{"formula": "α-cristobalite SiO2(101) with a single-silanol density of 4.9 nm⁻²", "case": "reaction Mg-O-H* + AlMe3 → Mg-O-AlMe2* + CH4 (next cycle's ligand exchange; following O-H* + MgCp2 → O-Mg(C5H5)* + CpH and then O-Mg(C5H5)* + H2O → O-Mg(OH)* + CpH; the grafted Mg is bonded to two O and one OH of the surface), 1.63 nm² cell", "xc": "transition-state theory on HSE06-D3(BJ)//r2SCAN+rVV10", "remark": "r2SCAN+rVV10 missed its lab check on barriers; other bonds change too; the reference surface relaxed to a lower form; the starting fragment isn't quite the equation's; the surface rearranged as it relaxed", "log10 of the first-order rate constant in s⁻¹ for barrier crossing from the adsorbed state at 100 °C": -2.1, "log10 of the first-order rate constant in s⁻¹ for barrier crossing from the adsorbed state at 200 °C": 1.0, "log10 of the first-order rate constant in s⁻¹ for barrier crossing from the adsorbed state at 300 °C": 3.1, "log10 of the first-order rate constant in s⁻¹ for barrier crossing from the adsorbed state at 400 °C": 4.5}
{"formula": "water attack on cluster-modeled SiO2 (SiF3-OSi(OH)3) with Si-O bond rupture in aqueous solution", "case": "6 further explicit waters, in pure water, associative path", "xc": "r2SCAN-D4/SMD//B3LYP-D4", "remark": "this method missed its lab check", "maximum Gibbs energy rise from the reactants or any minimum to a later transition state at 25 °C [kJ mol⁻¹]": 33.0, "lg(k/s⁻¹) per bond from Eyring theory in pure H2O at 25 °C": 7.0}
{"formula": "amorphous In-Ga-Zn oxide (In:Ga:Zn = 1:2:1)", "case": "O atom (bonded to 3 Ga at 1.83 to 2.03 Å), defect-free, quenched sample 8", "xc": "r2SCAN", "remark": "such values missed their lab check; a learned potential made the glass", "oxygen-17 quadrupolar coupling C_Q [MHz]": 5.87, "ηQ": 0.44}
{"formula": "lone S ad-atom on Pd(100)", "xc": "RPBE", "remark": "not checked against measurements; the program warned about an electronic state; the slab's magnetism may be an artefact", "adatom binding energy relative to the free atom (negative = bound) [eV]": -5.066}
{"formula": "ZnTe", "sg": "F-43m", "case": "interstitial Pt", "xc": "r2SCAN+rVV10 with HSE06 band edges", "remark": "a lower state may be missing", "zero-phonon line for electron capture in charge state +1 [eV]": 2.00, "E_rel (e⁻ capture at q = +1) [eV]": 0.11, "300 K emission peak width (FWHM) for capture of a CBM electron by the +1 charge state [eV]": 0.18}
{"formula": "transition state of the gas-phase protolysis Pt(CH3)2(cod) + HN(CH3)2 → Pt(N(CH3)2)(CH3)(cod) + CH4", "case": "singlet path; cod: 1,5-cyclooctadiene", "xc": "ωB97X-D3(BJ)", "d(H–C) of the forming bond [angstrom]": 1.40, "Mayer's bond order for the nascent hydrogen-carbon bond": 0.52}
{"formula": "ordered Hf0.5Zr0.5O2", "sg": "No. 7", "case": "F_O-Y_Zr pair, polar orthorhombic phase, Hf and Zr in alternate (001) planes, charge -1, spin 1/2, on the O site with 1 Hf and 2 Zr at a mean 2.11 Å, about C1 symmetry, nucleus: F with 1 Zr at 2.19 Å, 1 Hf at 2.21 Å and 1 Y at 2.34 Å, part of the defect, 2.19 Å from the atom with the most spin", "xc": "r2SCAN on HSE06 geometries", "remark": "this charge is never the stable one; in a test radical the isotropic part was over 25% off the all-electron value", "¹⁹F isotropic hfc constant [MHz]": 5.11, "¹⁹F axial hyperfine parameter (A∥ − a_iso)/2 [MHz]": 8.35}
{"formula": "bare rutile SnO2(110)", "case": "ordered monolayer of the thiol C6H5F9S (R-SH → RS* + H*, R = 1H,1H,2H,2H-perfluorohexyl, H* on a surface anion), 2.33 molecules per nm², 1 per cell", "xc": "rev-vdW-DF2", "remark": "this kind of calculation missed its lab check; sensitive to the slab's thickness", "d_SAM (top uncoated-surface atom to top adsorbate atom, excl. H) [angstrom]": 6.1}
{"formula": "amorphous In-Ga-Zn oxide (In:Ga:Zn = 2:1:3)", "case": "Zn atom (bonded to 4 O; 3.55 Å from the defect) at an O vacancy holding one H (charge -1; as H on metal; the missing O was bonded to 2 In and 2 Zn; nearest metals Zn at 1.5 Å, In at 1.7 Å, Zn at 2.1 Å, In at 2.5 Å and In at 3.5 Å)", "xc": "r2SCAN", "remark": "not checked against measurements; a learned potential made the glass; it may ionize in a larger cell; metals trap two of the electrons, and in HSE06 such forms are almost never as stable as charge +1; without the cell's charged background, about 0.2 eV higher per unit of positive charge; with the core hole its sign may differ", "initial-state contribution to the Zn 1s binding energy shift from the average over Zn atoms in the defect-free film [eV]": -0.39, "Zn 1s binding energy shift in the initial-state approximation, relative to the same atom without the defect [eV]": -0.05}
{"formula": "Si vacancy with added 3 H near the interface of pseudomorphic Si0.75Ge0.25 on Si(001)", "case": "3.4 Å into the Si0.75Ge0.25 from interface 1", "xc": "HISS", "remark": "one site in one model; the same calculation in HSE06 missed its lab check", "Fermi level position above the Si0.75Ge0.25 VBM where the stable charge state changes between +1 and 0 [eV]": 0.11, "Fermi level position above the Si0.75Ge0.25 VBM where the stable charge state changes between 0 and -1 [eV]": 0.95}
{"formula": "a free-standing (-111) film of 6 cation layers cut from monoclinic (P21/c) Hf0.5Zr0.5O2", "case": "Hf and Zr in alternate planes, 2×1 cell, bare, doped with 2 Y for Hf and 1 O vacancy per 88 Å² cell, dopants in the second cation layer", "xc": "r2SCAN+rVV10", "remark": "not checked against measurements; includes a move of the O vacancy to the surface", "ECN_av(Y)": 6.75, "average nearest-neighbor bond length of Y [angstrom]": 2.270, "average Bader effective charge of Y [e]": 2.24, "minimum Y–Y separation [angstrom]": 3.85, "minimum distance between Y and the oxygen vacancy [angstrom]": 4.82, "mean bond-vector change far from the dopant atoms [angstrom]": 0.03}
{"formula": "fluorine in-diffusion at Rh(111)", "case": "the most weakly bound atom of an adsorbed layer of 5.3 F atoms/nm² (3 per cell), with the others left on the surface, from its most stable site on the surface to that 2.15 to 4.3 Å deep", "xc": "r2SCAN+rVV10 + harmonic transition-state theory on rescaled rev-vdW-DF2 geometries and vibrations", "remark": "not checked against measurements; the slab may have a lower magnetic state; a lower route may have been missed", "common logarithm of the first-order rate constant (s⁻¹) at 200 °C": -51.0, "common logarithm of the first-order rate constant (s⁻¹) at 300 °C": -40.0, "common logarithm of the first-order rate constant (s⁻¹) at 400 °C": -32.3}
{"formula": "amorphous InGaZnO_x (In/Ga/Zn molar ratio 4/2/3)", "case": "O atom (bonded to 1 Ga and 2 Zn; 3.63 Å from the defect) at an O vacancy with one H 2.8 Å away (charge -1; as H on metal; the missing O was bonded to 3 In; the metals nearest to the vacant site are In at 1.9 Å, In at 2.0 Å, In at 2.5 Å, In at 3.1 Å and In at 3.2 Å)", "xc": "r2SCAN", "remark": "such values missed their lab check; a learned potential made the glass; metals trap two of the electrons, and in HSE06 such forms are almost never as stable as charge +1", "oxygen-17 quadrupolar coupling C_Q [MHz]": 4.92, "ηQ": 0.68}
{"formula": "β-phase Si3N4 (0001) surface with areal densities of 6.0 NH2/nm² and 6.0 NH/nm²", "case": "band of the scissor of NH2 bonded to Si (3 modes per cell) at the reacting site before the step N-H* + Mo(NtBu)2(NMe2)2 → N-Mo(NtBu)2(NMe2)* + HNMe2, 1.5 nm² cell", "xc": "PBEsol", "remark": "not checked against measurements; rough, from few k-points", "infrared band strength per cell, summed over the two in-plane axes [km/mol]": 29}
{"formula": "alpha-gallium nitride", "case": "As_N-F_N pair, net spin 1 μB at charge +1 and 0 μB at charge 0", "xc": "HSE06 + one-dimensional multiphonon theory", "remark": "one charge is never the lowest (negative U); from an extrapolated curve; such values missed their lab check badly, and real capture can be far faster", "σp (direct multiphonon, 300 K, q = 0) [cm²]": 1.2e-18, "σp (direct multiphonon, 150 K, q = 0) [cm²]": 4e-19, "σp (direct multiphonon, 450 K, q = 0) [cm²]": 3.8e-18, "hole capture coefficient Cp at 300 K by direct multiphonon capture, initial charge state 0 [cm³/s]": 1.2e-11, "Ea of the hole-capture cross-section σp(T) around 300 K (initial charge state q = 0) [eV]": 0.06}
{"formula": "otherwise H-passivated (110) surface of Si", "case": "band of the bend of SiH bonded to three Si (the higher in wavenumber of 2 such; 2 modes per cell) at the reacting site after the step Ge2H6(g) → GeH3* + GeH3* (at two bonded surface atoms (bare Si and bare Ge)), 1.3 nm² cell", "xc": "PBEsol", "remark": "not checked against measurements; the product may have lower forms", "infrared intensity I⊥ (per cell, field perpendicular to the surface plane) [km/mol]": 0.0}